## amorphous Ga-Zn oxide (Ga:Zn = 2:1), Ga atom (bonded to 4 O; 3.52 Å from the defect) at an O vacancy (charge 0; the missing O was bonded to 2 Ga and 2 Zn; nearest metals Zn at 2.1 Å, Ga at 2.2 Å, Ga at 2.2 Å, Zn at 2.3 Å and Ga at 3.5 Å)
r²SCAN results
remark: such values missed their lab check; a learned potential made the glass
quadrupole coupling C_Q of ⁷¹Ga: 7.5 MHz
field-gradient asymmetry η: 0.55

## amorphous In-Ga-Zn-O (In:Ga:Zn = 1:4:1), Ga atom (bonded to 4 O at 1.82 to 1.91 Å), sample 8, generated by quenching, no defect introduced
r²SCAN with semicore states results
remark: such values missed their lab check; a learned potential made the glass
quadrupole coupling C_Q of ⁷¹Ga: 16.3 MHz

## amorphous In-Ga oxide (In:Ga = 1:5), Ga atom (bonded to 4 O; 3.40 Å from the defect) at an O vacancy holding one H (charge -1; as H on metal; the missing O was bonded to 1 In and 2 Ga; nearest metals Ga at 1.6 Å, In at 1.7 Å, Ga at 2.2 Å, Ga at 3.3 Å and In at 3.4 Å)
r²SCAN results
remark: such values missed their lab check; a learned potential made the glass; metals trap two of the electrons, and in HSE06 such forms are almost never as stable as charge +1; includes a lasting rearrangement of the glass
quadrupole coupling C_Q of ⁷¹Ga: 13.5 MHz
field-gradient asymmetry η: 0.41

## amorphous In-Ga-O with In:Ga = 2:1, Ga atom (bonded to 6 O at 1.90 to 2.03 Å), sample 3, generated by quenching, no defect introduced
r²SCAN with semicore states results
remark: such values missed their lab check; a learned potential made the glass
quadrupole coupling C_Q of ⁷¹Ga: -11.0 MHz